Simulation summary

bare TiN(100) versus amorphous Si3N4 with 4.3 NH2 and 4.3 NH per nm², initial uptake of (1-ethyl-1,4-cyclohexadiene)(ethylbenzene)ruthenium after the inhibitor pyridine (100 Pa; a layer with a one-molecule gap in each cell wherever it stays), precursor at 10 Pa; transition-state theory on r2SCAN+rVV10 (no better than guessing on published processes) (remark: this method missed its lab check on sticking probabilities; first steps on ideal surfaces, not a film's selectivity; one patch of a glass that a learned potential made; the slab has a lower form; this approach missed its lab check on selectivity; uptake on Si3N4 is rough; uptake on TiN(100) may be too low); log10(rate on TiN(100) / rate on Si3N4) at 250 °C -27.7; log10(rate on TiN(100) / rate on Si3N4) at 350 °C -23.7